Neutral Ga(Zr) in GaZr2 (I4/mcm) (24-atom supercell) was studied in GGA-PBE, where its mean outward displacement of first-shell atoms from the defect site equals 0.016 angstrom and its largest displacement of a host atom equals 0.077 angstrom.

Within AM05, Ge(Si) (next to 2 Ni, 4 Pt and 5 Si) in NiPtSi2 (Pm) (dopant: Ge, 8.33%) is found to have a DOS near EF (about ±0.4 eV) of 0.288 states/eV per atom.

Within r²SCAN, neutral V(Sb) in CoSbS (P213) (24-atom supercell) is found to have a calculated highest occupied to lowest unoccupied eigenvalue gap of 0.000 eV.

Within revPBE, hcp Gd is found to have a calculated VBM–CBM gap of 0.00 eV. As measured, Gd (P63/mmc) has a band gap of 0 eV (α, a metal, no gap).

hexagonal NbB2 was studied in AM05, where its DOS near EF (about ±0.4 eV) equals 0.331 states/eV per atom.

Within GGA-PBEsol, ordered Ta0.5Nb0.5Ru (P4/mmm) (remark: without LO-TO splitting) is found to have an ω_max(Γ) of 205 1/cm.

A neutral S vacancy (site 3 of 3) in Sn3PtS7Se (R3m) (24-atom cell) was studied in r²SCAN, where its calculated largest gap near EF equals 0.541 eV and its calculated highest occupied to lowest unoccupied eigenvalue gap equals 0.541 eV.

Within GGA-PBEsol, the (10-10) surface of Cr2C (P-3m1) (7.3 Å film) (remark: doubtful) is found to have a work function Φ of 3.73 eV.